Sr5Au2Sn5 (#12), Vac_Sr (q = 0) defect (next to 1 Au, 8 Sn and 5 Sr), 36-atom cell, chemical potentials of the pure elements
functional: HSE06
remark: doubtful: it includes the strain energy of another functional's geometry
energy of formation: 2.3 eV

CrTi3C2N2 (#99), Vac_Cr (q = 0) defect, 32-atom cell, chemical potentials of the pure elements
functional: r²SCAN+rVV10
energy of formation: 2.9 eV

Ba2MgAl7 (#115), Vac_Al (q = 0) defect (site 3 of 5), 30-atom cell, chemical potentials of the pure elements
functional: r²SCAN+SOC
remark: doubtful: it includes the strain energy of another functional's geometry
energy of formation: 1.2 eV

SnSi5CGe5 (#25), Vac_Si (q = 0) defect (site 1 of 5), 48-atom cell, chemical potentials of the pure elements
functional: HSE06
remark: doubtful: it includes the strain energy of another functional's geometry
energy of formation: 2.9 eV

CaPt3P (#6), Vac_Ca (q = 0) defect, 30-atom cell, chemical potentials of the pure elements
functional: rev-vdW-DF2
remark: doubtful: it includes the strain energy of another functional's geometry
energy of formation: 3.8 eV

Sc3ZrSn2N2 (P3m1), neutral Sn vacancy (next to 3 Sc, 6 Sn and 3 Zr), 32-atom cell, from the pure elements
functional: PBEsol
energy of formation: 2.5 eV

ordered Sr0.25Ca0.75Au (#123), Ca_Au (q = 0) defect, 32-atom cell, chemical potentials of the pure elements
functional: PET-MAD-S 1.6 (machine-learned potential)
energy of formation: 2.0 eV

Ba2TiRuO6 (I4/mmm), neutral Ti-on-Ba antisite, 30-atom cell, from the pure elements
functional: BLYP
remark: doubtful: it includes the strain energy of another functional's geometry
energy of formation: 1.3 eV

Sb2SSeTe (P1), neutral Te vacancy (site 1 of 3), 30-atom cell, from the pure elements
functional: HSE06+D3(BJ)
remark: doubtful: it includes the strain energy of another functional's geometry
energy of formation: 1.2 eV

ZrPt2Se4Te2 (#156), Zr_Pt (q = 0) defect (next to 3 Se and 3 Te), 36-atom cell, chemical potentials of the pure elements
functional: r²SCAN+D3(BJ)+SOC
remark: doubtful: it includes the strain energy of another functional's geometry
energy of formation: -1.7 eV

Cd3Zn4S4Se3 (#160), Vac_Cd (q = 0) defect (site 3 of 3), 42-atom cell, chemical potentials of the pure elements
functional: PBEsol
energy of formation: 3.4 eV

NpSbTe (#129), Te_Sb (q = 0) defect, 24-atom cell, chemical potentials of the pure elements
functional: PBEsol
energy of formation: -0.3 eV

Ca3STe2 (#194), Te_S (q = 0) defect, 36-atom cell, chemical potentials of the pure elements
functional: r2SCAN
energy of formation: 0.8 eV

LiLaC2O6 (#15), O_i (q = 0) defect, 40-atom cell, chemical potentials of the pure elements
functional: r²SCAN+rVV10
energy of formation: 1.7 eV

Ca2ScPt4Si3 (#21), Vac_Ca (q = 0) defect, 30-atom cell, chemical potentials of the pure elements
functional: HSE06
remark: doubtful: it includes the strain energy of another functional's geometry
energy of formation: 3.1 eV

SrMg2In9 (#123), C_i (q = 0) defect, 24-atom cell, chemical potentials of the pure elements
functional: vdW-DF3-opt1
remark: doubtful: it includes the strain energy of another functional's geometry
energy of formation: 2.3 eV

W3MoS3Te5 (#1), Vac_Te (q = 0) defect (site 3 of 5), 24-atom cell, chemical potentials of the pure elements
functional: LDA
remark: doubtful: it includes the strain energy of another functional's geometry
energy of formation: 2.7 eV

In3Al4As4Sb3 (#1), Sb_In (q = 0) defect (next to 4 Sb), 42-atom cell, chemical potentials of the pure elements
functional: HSE06
remark: doubtful: it includes the strain energy of another functional's geometry
energy of formation: 1.7 eV

Hf2Pt2S3Se5 (#156), Vac_Pt (q = 0) defect (next to 6 Se), 48-atom cell, chemical potentials of the pure elements
functional: MACE-MPA-0+D3(BJ) (machine-learned potential)
energy of formation: 3.4 eV

RhPd2In4 (I4/mmm), neutral Pd-on-In antisite, 28-atom cell, from the pure elements
functional: r2SCAN
energy of formation: 0.0 eV

Sc6Te2Se (C2/m), neutral Se interstitial, 27-atom cell, from the pure elements
functional: rev-vdW-DF2
remark: doubtful: it includes the strain energy of another functional's geometry
energy of formation: -1.3 eV

Ti3V2CN4 (#107), Va_Ti (q = 0) defect (site 3 of 3), 50-atom cell, chemical potentials of the pure elements
functional: PET-MAD-S 1.6 (machine-learned potential)
energy of formation: 3.8 eV

Sn3Se4 (#166), Vac_Sn (q = 0) defect (site 1 of 2), 28-atom supercell, Se-rich conditions
functional: SevenNet-0 (machine-learned potential)
remark: doubtful: it includes the strain energy of another functional's geometry
energy of formation: -0.1 eV

LaIr2Zn2B (P4/mmm), neutral Zn-on-B antisite, 24-atom cell, from the pure elements
functional: PBEsol
energy of formation: 2.2 eV

Sr2IrZn7 (#115), Vac_Sr (q = 0) defect, 30-atom cell, chemical potentials of the pure elements
functional: HSE06
remark: doubtful: it includes the strain energy of another functional's geometry
energy of formation: 2.9 eV

Nb2CrMn (P4/mmm), neutral Cr-on-Nb antisite, 32-atom cell, from the pure elements
functional: HSE06
remark: doubtful: it includes the strain energy of another functional's geometry
energy of formation: 2.1 eV

Mg2ScCu9 (#12), Vac_Cu (q = 0) defect (site 3 of 3), 36-atom cell, chemical potentials of the pure elements
functional: HSE06
remark: doubtful: it includes the strain energy of another functional's geometry
energy of formation: 0.8 eV

Mg3Zn4O7 (#44), Vac_Zn (q = 0) defect (site 1 of 2), 28-atom cell, chemical potentials of the pure elements
functional: HSE06
remark: doubtful: it includes the strain energy of another functional's geometry
energy of formation: 7.0 eV

Lu4Zr3O12 (P-1), neutral Zr-on-Lu antisite (site 1 of 2), 38-atom cell, from the pure elements
functional: PBEsol
energy of formation: 1.9 eV

CaGa3Al (#107), Vac_Al (q = 0) defect, 25-atom cell, chemical potentials of the pure elements
functional: LDA
remark: doubtful: it includes the strain energy of another functional's geometry
energy of formation: 0.8 eV

ZrPd2 (#139), Vac_Zr (q = 0) defect, 27-atom supercell, Pd-rich conditions
functional: HSE06
remark: doubtful: it includes the strain energy of another functional's geometry
energy of formation: 1.7 eV

ordered GaAs0.75Sb0.25 (#121), Ga_As (q = 0) defect (site 1 of 2), 40-atom cell, chemical potentials of the pure elements
functional: PBEsol
energy of formation: 1.7 eV